Calculations on the reaction O-[C3H9Si]* + WF6 → O-WF5* + [C3H9Si]F at a full inhibitor layer of (dimethylamino)trimethylsilane (bound by SiMe3(NMe2) + H* → SiC3H9* + C2H7N; 2.8 per nm²) on a-SiO2 (4.1 OH/nm²) (supercell area 1.45 nm², p_gas = 10 Pa) with transition-state theory on ωB97M-V//r2SCAN+rVV10 (remark: not checked against measurements; one patch of a glass that a learned potential made; the slab has a lower form; with estimated vibrations) yield a log10 of net reaction events per site per second at 250 °C, disregarding competing reactions of -12.2, a log10 of net reaction events per site per second at 400 °C, disregarding competing reactions of -9.7 and a log10 of net reaction events per site per second at 550 °C, disregarding competing reactions of -8.1.